| formula | space group | system | method | remark | formation energy [eV per atom] | experiment |
|---|---|---|---|---|---|---|
| trigonal HfZrTiN3 (hafnium zirconium titanium nitride) | P-3m1 | P-3m1-type order, 0% pairs of dissimilar atoms | PET-OMAD-S (machine-learned potential) | - | -1.93 | - |
| orthorhombic TiTaNbN3 (titanium tantalum niobium nitride) | Pmm2 | - | PBEsol | - | -1.45 | - |
| Nb3S4 | P63/m | - | PBE | - | -1.15 | - |
| trigonal HfWN2 (hafnium tungsten nitride) | P-3m1 | - | PBEsol | - | -0.94 | - |
| trigonal Zr2S3Se | P-3m1 | - | PET-OMat-S (machine-learned potential) | doubtful: it includes the strain energy of another functional's geometry | -1.31 | - |
| orthorhombic Sc2AuZnGe2 (scandium gold zinc germanide) | Pmm2 | - | MACE-MPA-0 (machine-learned potential) | - | -0.57 | - |
| Cd4ZnTe5 | Imm2 | - | MACE-MPA-0 (machine-learned potential) | - | -0.49 | - |
| monoclinic Ge3Si | Cm | - | LDA | doubtful: it includes the strain energy of another functional's geometry | 0.03 | - |
| Sr2HfTiO6 | P4/mmm | - | WC | doubtful: it includes the strain energy of another functional's geometry | -3.32 | - |
| orthorhombic Na2SiO3 | Cmc21 | - | MACE-MPA-0 (machine-learned potential) | - | -2.49 | formation enthalpy -360 kcal/mol, or -2.6 eV/atom (298 K) |
| spinel CuCr2Se4 | - | - | PBE | - | -0.48 | - |
| orthorhombic Ga2NCl | Pmn21 | - | LDA | - | -0.57 | - |
| tetragonal HfTiZr2Se8 (hafnium titanium zirconium selenide) | I-42m | - | MACE-MPA-0 (machine-learned potential) | - | -1.01 | - |
| triclinic Sc2InGaAl2N6 | P1 | - | PBEsol | - | -1.06 | - |
| monoclinic Sn3Si2C3 | Pm | - | PBE+SOC | doubtful: it includes the strain energy of another functional's geometry | 0.64 | - |
| monoclinic YSc5N6 (yttrium scandium nitride) | P2/m | - | PBE | doubtful: it includes the strain energy of another functional's geometry | -1.88 | - |
| monoclinic Cd4SSe2Te | C2/m | - | PBEsol | - | -0.42 | - |
| BiSbTe3 | - | 2D sheet | LDA | - | -0.10 | - |
| orthorhombic NbTaSi2 (niobium tantalum silicide) | Amm2 | - | PET-OMAD-S (machine-learned potential) | - | -0.40 | - |
| monoclinic Ag-Cu-In-Sn compound Ag2Cu3InSn2 | Pm | - | PBE | - | 0.07 | - |
| trigonal Bi7AsSe4 | P3m1 | - | PBE+D3(BJ) | - | -0.16 | - |
| monoclinic Cr3Mn3As2 (chromium manganese arsenide) | C2 | - | PBE | - | -0.01 | - |
| tetragonal La2Sc2SnSi (lanthanum scandium tin silicide) | I4mm | - | PBEsol | - | -0.65 | - |
| trigonal TaNbCN | P3m1 | - | PET-MAD-S 1.6 (machine-learned potential) | - | -0.57 | - |